{"compound": "(011̄2) facet of InF₃", "system": "reaction In(CF3COO)2* + F* → In vacancy + InF(CF3COO)2(g) at a top In atom (originally bonded to 6 F), simulation cell with a 1.17 nm² cross-section parallel to the surface", "method": "HSE06-D3(BJ)//r²SCAN+rVV10", "remark": "not checked against measurements; a state may be metastable", "energy to desorb the etch product [eV]": 4.58}
{"compound": "bixbyite indium(III) oxide", "system": "Niᵢ defect, defect charge +4, concentration 1e20 cm⁻³, carrier-phonon scattering not included", "method": "r²SCAN + T-matrix and Boltzmann transport", "remark": "this method missed its lab check on dopants that give free carriers; the defect's scattering is probably a little low", "suppression of the phonon thermal conductivity at 300 K [%]": 42, "added lattice thermal resistivity Δ(1/κ_L) at 300 K [m K/kW]": 54}
{"compound": "α-Al₂O₃ (0001) (hydroxylated, bridging OH: 15.3 nm⁻²)", "system": "surface O atom (bonded to H and 2 Al, and to In of the adsorbate; 0.1 Å above the adsorbate-free surface's top heavy atom) beside the adsorbed product of the step O-H* + O-InMe2* → (O)2InMe* + CH4 (earlier: InMe3 binds at O-H and loses Me as CH4), areal coverage of 0.73 per square nanometer", "method": "r²SCAN+rVV10", "remark": "the product may have lower forms", "length of the O–H bond [Å]": 0.97, "d_min(O–Al) [Å]": 1.85, "longest O–Al bond [Å]": 2.04, "substrate–adsorbate bond distance d(O–In) [Å]": 2.15}
{"compound": "Ru replacing Cu at the coincidence-site interface joining the Al-terminated (001) face of θ-CuAl₂ to the (001) face of TiN", "system": "areal solute density 1/0.72 nm⁻², commensurate 1:4 surface cells, θ = 0°, ε(TiN) = 0.3%, 0.3%", "method": "GGA-PBEsol", "remark": "not checked against measurements; an idealized interface, with no sites tried inside the TiN", "solute segregation energy to the energetically preferred site from a substitutional site in bulk CuAl₂ (negative if bound) [eV]": -0.78}
{"compound": "InGaZnO4", "space_group": "P2/m", "system": "Li on Zn's site next to interstitial F, with its cations ordered, net spin 1 μB at charge -1 and 0 μB at charge -2", "method": "r²SCAN", "remark": "the pair isn't bound at some charges; such barriers missed their lab check, and real ones can be far lower", "ΔE_b for electron capture, q = -1 (classical, from potential energy curves along the configuration coordinate) [eV]": 0.00}
{"compound": "4H-silicon carbide", "space_group": "P6₃mc, no. 186", "system": "nearest-neighbor V_C–Mg_Si pair, 4H polytype, charge 0, Cs symmetry, local vibrational mode: the 3rd highest of 3, mostly of atoms other than the defect's Mg, in a phonon gap", "method": "r²SCAN", "remark": "its lab check passed, but had no case like this", "harmonic vibrational frequency [1/cm]": 682, "harmonic vibrational wavenumber after ²⁴Mg → ²⁶Mg substitution of the defect Mg atom [1/cm]": 682, "harmonic mode frequency, ¹²C/¹³C substitution at one C atom near the defect [1/cm]": 669}
{"compound": "silver", "space_group": "Fm3̄m, no. 225", "system": "V_Ag-mediated Mo_Ag diffusion, path: the lowest for long-range travel", "method": "GGA-PBEsol", "remark": "a rival form or path lies close; this method missed its lab check", "ΔV_m (> 0 if the migration barrier rises under compression) [Å³]": 2.9, "rate of change of the diffusion barrier with equibiaxial tensile strain in the (111) plane, lowest value over orientations [meV/%]": -40, "strain derivative of the migration barrier for biaxial strain in the (111) plane (tensile positive), maximum over orientations [meV/%]": -9, "smallest signed change in migration barrier per unit tensile strain over all orientations, uniaxial stress along [100] [meV/%]": -68, "upper limit over orientations of the slope of hopping barrier versus tensile strain, uniaxial loading along [100] [meV/%]": 29}
{"compound": "Si₂H₆* → SiH₃SiH₂* + H* on tetragonal MoSi₂(112), Si-terminated, 1.8 C₆H₆ nm⁻² precoverage", "system": "1.65 nm² of surface per periodic cell", "method": "RPBE//rev-vdW-DF2", "remark": "DFT didn't follow the whole path", "transition-state level on the energy profile, with the gas-phase reactant as zero [eV]": 0.81}
{"compound": "vacancy-compensated Ba-doped Pca2₁ Hf₀.₇₅Zr₀.₂₅O₂, Ba on 6.25% of cation sites and vacancies on 3.12% of O sites", "system": "fully relaxed Hf₂₃Zr₇Ba₂O₆₂ supercell, one special quasi-random structure", "method": "GGA-PBEsol", "remark": "not checked against measurements", "lattice parameter a [Å]": 5.280, "b-axis lattice constant [Å]": 5.024, "c [Å]": 5.108}
{"compound": "H₃PO₄-assisted hydrolysis of the Si–Si bond in the silicon cluster model Si(SiH₃)₂F-SiH₃ in aqueous solution", "system": "plus 3 explicit H2O, etchant conc. 1 M, proceeding associatively", "method": "LC-ωPBE-D3(BJ)/SMD//B3LYP-D4", "remark": "this method missed its lab check; the change with temperature is unreliable", "log₁₀(k_TST/s⁻¹) per bond (80 °C, [etchant] = 1 M)": -7.1, "log₁₀(k_TST/s⁻¹) per bond (160 °C, [etchant] = 1 M)": -5.2}
{"compound": "GeSe (amorphous)", "system": "reaction Ge-Ge + H2 → Ge-H + H-Ge of one molecule with one Ge-Ge bond, at one 2.52 Å bond picked as typical, with the attacked Ge bonded to 4 Ge, and the leaving Ge to 2 Se and 2 Ge at angles of 85°, 114° and 120° to the bond, in the product", "method": "r²SCAN+rVV10", "remark": "a learned potential made the glass; other bonds change too", "partial charge of the attacked germanium from Bader analysis [e]": 0.47, "net Bader charge on the departing Ge [e]": 0.81, "QTAIM charge of the molecule's attacking H atom [e]": -0.29, "Bader charge q(H) of the transferred atom [e]": -0.30}
{"compound": "interstitial Zn in amorphous Nb₂O₅", "system": "q = +2, average of the lowest-energy sites of the cells", "method": "r²SCAN", "remark": "this method missed its lab check; a learned potential made the glass", "first-neighbour distance of the Zn atom [Å]": 1.96}
{"compound": "gas-phase dissociation PdCpH⁺ (rearranged) → PdCp + H⁺", "method": "ωB97M-V//ωB97X-D3(BJ)", "remark": "not checked against measurements; unsure, as CCSD(T) disagrees; a structure keeps a stray imaginary mode", "dissociation energy at 0 K [eV]": 9.46}
{"compound": "the reaction BH2N(C(CH3)(NCH3))(CH3)* → Me-amd* + BH2* on Co(0001)", "system": "Me-amd: N,N'-dimethylacetamidinate", "method": "rev-vdW-DF2", "remark": "this method missed its lab check; a lower, chelated state may have been missed", "forward barrier E_a,fwd, referenced to the adsorbed reactant [eV]": 0.86}
{"compound": "Al(CH3)3 adsorbed on Al/Sc-terminated Al3Sc(111) precovered with 2.5 (MeCp) per nm²", "system": "2.03 nm² of surface per periodic cell", "method": "rev-vdW-DF2", "remark": "this method missed its lab check on clean surfaces; the surface itself rearranges; may include a further rebuilding of the surface", "adsorption energy E_ads (negative = bound) [eV]": -0.64}
{"compound": "tetragonal (P42/nmc) HfO2 with Se on 1.56% of the anion sites", "system": "stress-free, Hf32O63Se cell", "method": "r²SCAN+rVV10", "remark": "the tetragonal cell is distorted, and is tetragonal only on average; the cell is held, and may deform if free", "effective IR-active phonon frequency [1/cm]": 216}
{"compound": "clean (101̄0) surface of AlN", "system": "Cl atom (bonded to Al of the surface) of reacted Cl2 (split into Cl (on Al) and Cl (on N)), areal coverage of 1.08 per square nanometer", "method": "PBEsol ΔSCF on r²SCAN+rVV10 geometries", "remark": "not checked against measurements; other products may be lower", "Cl 2p3/2 core-level shift (CLS) from Cl bonded to Cl in the free Cl₂ molecule [eV]": -4.37}
{"compound": "an N vacancy with added 2 H near the interface of Al2O3 on GaN(0001)", "system": "6.2 Å into the GaN from interface 2, the N face, (000-1), of GaN against Al2O3", "method": "r²SCAN", "remark": "one site in one model; the passivant doesn't stay bonded at the defect; not checked against measurements", "binding energy (positive if bound) relative to 2 separate atoms of interstitial H 5.1 Å into the GaN (Fermi level at the VBM of GaN) [eV]": -0.16}
{"compound": "bare Si(001)-2×1", "system": "band of the wag of NH2 bonded to Ge (mixed with the Ge-N stretch of NH2 bonded to Ge; one mode per cell) at the reacting site after the step NH3(g) → NH2* + H* (at neighbouring atoms of two dimers in one row (bare Ge and bare Ge)), cell covering 2.4 square nanometres", "method": "GGA-PBEsol", "remark": "not checked against measurements; the product may have lower forms", "IR intensity per cell with the field normal to the surface [km/mol]": 1.4}
{"compound": "cubic scandia", "space_group": "Ia3̄, no. 206", "system": "nearest-neighbor N_O–F_O pair, charge 0, atom: Sc with 1 N at 2.03 Å, 4 O at 2.03 to 2.21 Å and 1 F at 2.33 Å, 2.0 Å from the defect", "method": "HSE06 ΔSCF on r²SCAN geometries", "remark": "such values missed their lab check, which had only other elements", "Sc 2p binding energy shift with respect to the corresponding site in the pristine bulk [eV]": -0.62, "Sc 2p BE shift referenced to the mean over Sc sites in the pristine host [eV]": -0.65}
{"compound": "MgZnO2", "space_group": "Pmc21", "system": "Sn on Mg's site, an ordered alloy", "method": "r²SCAN with HSE06 band edges", "remark": "an unsure finite-size correction; a charge may not be stable; the host's gap may be too narrow", "E(2+/1+) - E_VBM [eV]": 2.71, "E_CBM - E(2+/1+) [eV]": 1.15}
{"compound": "single hydrogen adatom supported on monolayer PtSe₂ in the 1T phase", "method": "rev-vdW-DF2", "remark": "the same calculation in r2SCAN+rVV10 missed its lab check on barriers", "E_a for hopping along the fast-diffusion direction [eV]": 0.514}
{"compound": "freestanding anatase (I41/amd) TiO₂ (101) slab with 6 cation layers", "system": "(2×1) slab cell, clean, 1 Mg-for-Ti substitution and 1 V_O per 39 Å² surface unit cell, dopants at the slab centre", "method": "one-shot HSE06 on r²SCAN+rVV10 orbitals and geometries", "remark": "not checked against measurements", "solution energy (taking up rock-salt MgO and giving off rutile TiO2) [eV per Mg]": 1.316}
{"compound": "AlInP₂", "space_group": "P4̄m2, no. 115", "system": "Hf_Al defect, each chemical potential set to the energy per atom of the pure element", "method": "r²SCAN with HSE06 band edges", "remark": "not checked against measurements", "formation energy with the Fermi level at midgap [eV]": 0.47, "lowest-formation-energy charge state at midgap [e]": 1}
{"compound": "amorphous Ga-Zn-O with Ga:Zn = 2:1", "system": "Zn atom (bonded to 5 O; 3.71 Å from the defect) at an O vacancy (charge 0; the missing O was bonded to 2 Ga and 1 Zn; nearest metals Ga at 1.4 Å, Ga at 1.6 Å, Zn at 2.4 Å, Ga at 3.1 Å and Ga at 3.3 Å)", "method": "HSE06 on r²SCAN geometries", "remark": "such values missed their lab check; a learned potential made the glass", "zinc-67 quadrupolar coupling C_Q [MHz]": 22.8}
{"compound": "Ni at the coincidence interface of Mo(110) with N-terminated WC-type TaN(0001)", "system": "one solute atom per 1.05 nm², matched at 15:14 surface cells, rotated by 0.4°, TaN strained by 1.4% and -0.7%", "method": "r²SCAN", "remark": "not checked against measurements; an idealized interface, with no sites tried inside the TaN; the fracture surfaces are metastable", "ΔE_seg (free surface) for a solute moving from a bulk Mo substitutional site onto the TaN fracture surface, negative if bound [eV]": -0.83}
{"compound": "(CH₃)₃CNH₂ adsorbed on the Rh(111) surface precovered with 3.0 × 10^14 PF₃/cm²", "system": "1.01 nm² of surface per periodic cell", "method": "rev-vdW-DF2", "shortest adsorbate-to-substrate N–Rh bond distance [Å]": 2.16, "longest C-C bond length in the adsorbate [Å]": 1.54, "d(C–N) in the adsorbate [Å]": 1.51}
{"compound": "Ga-site vacancy close to the interface of SiO₂ on the polar Al₀.₂₅Ga₀.₇₅N faces", "system": "5.8 Å into the Al₀.₂₅Ga₀.₇₅N from interface 1, the metal face, (0001), of Al₀.₂₅Ga₀.₇₅N against SiO₂, site bonded to 4 N", "method": "HSE06", "remark": "one site in one model; the defect moves or rebonds away from this site; not converged with the cell's size; a broken-symmetry spin state; this method missed its lab check; includes rebonding", "mass-weighted atomic displacement on charge capture or emission, ΔQ (+2/0) [amu^½ Å]": 14.3}
{"compound": "O-vacancy defect near the interface between HfSiO₄ and Si(001)", "system": "0.4 Å into the amorphous HfSiO4 from interface 1, the upper (001) face of Si against HfSiO4, total charge 0, reaction: the O vacancy + H2 → 2 H on its cations", "method": "HISS", "remark": "one path at one site in one model; not checked against measurements", "forward energy barrier [eV]": 0.95, "E_TS − E_FS [eV]": 1.20, "E_FS − E_IS [eV]": -0.25}
{"compound": "initially bare Si₀.₅Ge₀.₅(100)-p(2×2) with buckled dimers after adsorption of 6.5 HF per nm²", "system": "removal of one surface atom as GeF4(g), simulation cell with a 1.23 nm² cross-section parallel to the surface", "method": "RPBE//r²SCAN+rVV10", "remark": "not checked against measurements; a rebuilt layer, which a real surface needn't reach; an upper bound; one random arrangement of the alloy", "removal energy of the most easily removed site found, with surface species providing any ligands [eV]": 5.91}
{"compound": "the product complex of the gas-phase ligand exchange Cu(iPr-amd) + Al(C2H5)3 → Cu(C2H5) + Al(iPr-amd)(C2H5)2", "system": "singlet; iPr-amd: N,N'-diisopropylacetamidinate", "method": "ωB97X-D3(BJ)", "ΔS with respect to the free reactants at 298 K and 1 bar [J/(mol K)]": -210.1, "additional inter-reactant Cu–Al bond distance [Å]": 2.46, "Mayer bond order of the additional Cu–Al bond between the two reactants": 0.23, "additional inter-reactant Cu–C bond distance [Å]": 2.09, "Mayer bond order of the additional Cu–C bond between the two reactants": 0.45, "additional inter-reactant Cu–H bond distance [Å]": 1.97}
{"compound": "zincite (zinc oxide)", "system": "Se_O defect, zero net charge", "method": "r²SCAN + T-matrix", "remark": "not checked against measurements", "f_res,min from the phonon scattering phase shifts, sharp or broad resonance [THz]": 2.2}